Computed values

With RPBE on r²SCAN geometries, we obtain for an extra W atom in amorphous W2C (relaxed from the largest voids, mean over sites) (remark: the same calculation in r2SCAN missed its lab check; a learned potential made the glass; the glass settled further at some sites; an estimate, as the glass settled further at some sites; a lower path may be missing; some hops don't start from their lowest state; single hops understate the barrier to diffusion) a saddle-point energy of the lowest-barrier hop relative to bulk W of 2.99 eV.
Calculations on Mg interstitial in a-TaC (relaxed from the largest voids, mean over sites) with RPBE on r²SCAN geometries (remark: the same calculation in r2SCAN missed its lab check; a learned potential made the glass; an estimate, as the glass settled further at some sites; the glass settled further at some sites; other atoms move most in some hops; single hops understate the barrier to diffusion) yield a saddle-point energy of the lowest-barrier hop relative to bulk Mg of 1.46 eV.
With PBEsol on r²SCAN geometries, we obtain for Sn interstitial in a-W64B20N16 (relaxed from the largest voids, mean over sites) (remark: the same calculation in r2SCAN missed its lab check; a learned potential made the glass; an estimate, as the glass settled further at some sites; a lower path may be missing; other atoms move most in some hops; single hops understate the barrier to diffusion) a saddle-point energy of the lowest-barrier hop relative to bulk Sn of 5.14 eV.
With PBEsol on r²SCAN geometries, we obtain for an extra Hf atom in amorphous Ta4N5 (relaxed from the largest voids, mean over sites) (remark: the same calculation in r2SCAN missed its lab check; a learned potential made the glass; an estimate, as the glass settled further at some sites; some hops don't start from their lowest state; some hops end in hardly any well; single hops understate the barrier to diffusion) a saddle-point energy of the lowest-barrier hop relative to bulk Hf of 0.20 eV.
With r²SCAN, we obtain for Pt interstitial in a-Ru46W28N26 (relaxed from the largest voids, mean over sites) (remark: this method missed its lab check; a learned potential made the glass; an estimate, as the glass settled further at some sites; single hops understate the barrier to diffusion) a saddle-point energy of the lowest-barrier hop relative to bulk Pt of 1.66 eV.
With RPBE on r²SCAN geometries, we obtain for Si interstitial in a-Ta36Si14N50 (relaxed from the largest voids, mean over sites) (remark: the same calculation in r2SCAN missed its lab check; a learned potential made the glass; some hops don't start from their lowest state; the glass settled further at some sites; an estimate, as the glass settled further at some sites; single hops understate the barrier to diffusion) a saddle-point energy of the lowest-barrier hop relative to bulk Si of 1.87 eV.
With r²SCAN, we obtain for an extra In atom in amorphous WN (relaxed from the largest voids, mean over sites) (remark: this method missed its lab check; a learned potential made the glass; the glass settled further at some sites; an estimate, as the glass settled further at some sites; other atoms move most in some hops; single hops understate the barrier to diffusion) a saddle-point energy of the lowest-barrier hop relative to bulk In of 4.15 eV.
Calculations on K interstitial in a-TaC (relaxed from the largest voids, mean over sites) with RPBE on r²SCAN geometries (remark: the same calculation in r2SCAN missed its lab check; a learned potential made the glass; an estimate, as the glass settled further at some sites; the glass settled further at some sites; other atoms move most in some hops; single hops understate the barrier to diffusion) yield a saddle-point energy of the lowest-barrier hop relative to bulk K of 4.69 eV.
Calculations on Ta interstitial in a-TaN (relaxed from the largest voids, mean over sites) with PBEsol on r²SCAN geometries (remark: the same calculation in r2SCAN missed its lab check; a learned potential made the glass; other atoms move most in some hops; an estimate, as the glass settled further at some sites; single hops understate the barrier to diffusion) yield a saddle-point energy of the lowest-barrier hop relative to bulk Ta of 1.91 eV.
With PBEsol on r²SCAN geometries, we obtain for Au interstitial in a-Ti37Al27C36 (relaxed from the largest voids, mean over sites) (remark: the same calculation in r2SCAN missed its lab check; a learned potential made the glass; an estimate, as the glass settled further at some sites; single hops understate the barrier to diffusion) a saddle-point energy of the lowest-barrier hop relative to bulk Au of 0.45 eV.
Calculations on K interstitial in a-Ta4N5 (relaxed from the largest voids, mean over sites) with r²SCAN (remark: this method missed its lab check; a learned potential made the glass; an estimate, as the glass settled further at some sites; single hops understate the barrier to diffusion) yield a saddle-point energy of the lowest-barrier hop relative to bulk K of 4.74 eV.
Calculations on Zr interstitial in a-TiN (relaxed from the largest voids, mean over sites) with r²SCAN (remark: this method missed its lab check; a learned potential made the glass; an estimate, as the glass settled further at some sites; single hops understate the barrier to diffusion) yield a saddle-point energy of the lowest-barrier hop relative to bulk Zr of 0.74 eV.
With RPBE on r²SCAN geometries, we obtain for Ga interstitial in a-TaN (relaxed from the largest voids, mean over sites) (remark: the same calculation in r2SCAN missed its lab check; a learned potential made the glass; the glass settled further at some sites; an estimate, as the glass settled further at some sites; single hops understate the barrier to diffusion) a saddle-point energy of the lowest-barrier hop relative to bulk Ga of 3.04 eV.
Calculations on an extra Nb atom in amorphous Ru72B28 (relaxed from the largest voids, mean over sites) with PBEsol on r²SCAN geometries (remark: not checked against measurements; a learned potential made the glass; other atoms move most in some hops) yield a saddle-point energy of the lowest-barrier hop relative to bulk Nb of 2.28 eV.
With RPBE on r²SCAN geometries, we obtain for Zn interstitial in a-Ru72B28 (relaxed from the largest voids, mean over sites) (remark: not checked against measurements; a learned potential made the glass; some hops end in hardly any well) a saddle-point energy of the lowest-barrier hop relative to bulk Zn of 2.22 eV.
Calculations on Hf interstitial in a-Ru80P20 (relaxed from the largest voids, mean over sites) with r²SCAN (remark: not checked against measurements; a learned potential made the glass; other atoms move most in some hops) yield a saddle-point energy of the lowest-barrier hop relative to bulk Hf of 0.99 eV.
With PBEsol on r²SCAN geometries, we obtain for an extra Na atom in amorphous Ta36Si14N50 (relaxed from the largest voids, mean over sites) (remark: the same calculation in r2SCAN missed its lab check; a learned potential made the glass; the glass settled further at some sites; an estimate, as the glass settled further at some sites; other atoms move most in some hops; single hops understate the barrier to diffusion) a saddle-point energy of the lowest-barrier hop relative to bulk Na of 2.05 eV.
Calculations on Nb interstitial in a-Ta50Si20N30 (relaxed from the largest voids, mean over sites) with RPBE on r²SCAN geometries (remark: the same calculation in r2SCAN missed its lab check; a learned potential made the glass; an estimate, as the glass settled further at some sites; single hops understate the barrier to diffusion) yield a saddle-point energy of the lowest-barrier hop relative to bulk Nb of 1.67 eV.
Calculations on interstitial V in amorphous Ru70Ta30 (relaxed from the largest voids, mean over sites) with r²SCAN (remark: not checked against measurements; a learned potential made the glass; some hops end in hardly any well) yield a saddle-point energy of the lowest-barrier hop relative to bulk V of 1.12 eV.
With PBEsol on r²SCAN geometries, we obtain for K interstitial in a-TaN (relaxed from the largest voids, mean over sites) (remark: the same calculation in r2SCAN missed its lab check; a learned potential made the glass; the glass settled further at some sites; an estimate, as the glass settled further at some sites; other atoms move most in some hops; single hops understate the barrier to diffusion) a saddle-point energy of the lowest-barrier hop relative to bulk K of 4.91 eV.
Calculations on Ga interstitial in a-Pd80Si20 (relaxed from the largest voids, mean over sites) with PBEsol on r²SCAN geometries (remark: not checked against measurements; a learned potential made the glass; other atoms move most in some hops) yield a saddle-point energy of the lowest-barrier hop relative to bulk Ga of -0.19 eV.
With r²SCAN, we obtain for Li interstitial in a-Ta36Si14N50 (relaxed from the largest voids, mean over sites) (remark: this method missed its lab check; a learned potential made the glass; the glass settled further at some sites; an estimate, as the glass settled further at some sites; other atoms move most in some hops; single hops understate the barrier to diffusion) a saddle-point energy of the lowest-barrier hop relative to bulk Li of 0.45 eV.
Calculations on Mg interstitial in a-NbN (relaxed from the largest voids, mean over sites) with PBEsol on r²SCAN geometries (remark: the same calculation in r2SCAN missed its lab check; a learned potential made the glass; an estimate, as the glass settled further at some sites; the glass settled further at some sites; single hops understate the barrier to diffusion) yield a saddle-point energy of the lowest-barrier hop relative to bulk Mg of 1.43 eV.
Calculations on Hf interstitial in a-TiN (relaxed from the largest voids, mean over sites) with RPBE on r²SCAN geometries (remark: the same calculation in r2SCAN missed its lab check; a learned potential made the glass; an estimate, as the glass settled further at some sites; single hops understate the barrier to diffusion) yield a saddle-point energy of the lowest-barrier hop relative to bulk Hf of 0.80 eV.
With PBEsol on r²SCAN geometries, we obtain for Rh interstitial in a-W2N (relaxed from the largest voids, mean over sites) (remark: the same calculation in r2SCAN missed its lab check; a learned potential made the glass; the glass settled further at some sites; an estimate, as the glass settled further at some sites; single hops understate the barrier to diffusion) a saddle-point energy of the lowest-barrier hop relative to bulk Rh of 1.60 eV.
With RPBE on r²SCAN geometries, we obtain for an extra Mg atom in amorphous Pd80Si20 (relaxed from the largest voids, mean over sites) (remark: not checked against measurements; a learned potential made the glass; other atoms move most in some hops) a saddle-point energy of the lowest-barrier hop relative to bulk Mg of -0.19 eV.
Calculations on an extra Na atom in amorphous Ni50Zr50 (relaxed from the largest voids, mean over sites) with r²SCAN (remark: not checked against measurements; a learned potential made the glass; other atoms move most in some hops) yield a saddle-point energy of the lowest-barrier hop relative to bulk Na of 3.13 eV.
With r²SCAN, we obtain for an extra Hf atom in amorphous Pd80Si20 (relaxed from the largest voids, mean over sites) (remark: not checked against measurements; a learned potential made the glass; other atoms move most in some hops) a saddle-point energy of the lowest-barrier hop relative to bulk Hf of -0.57 eV.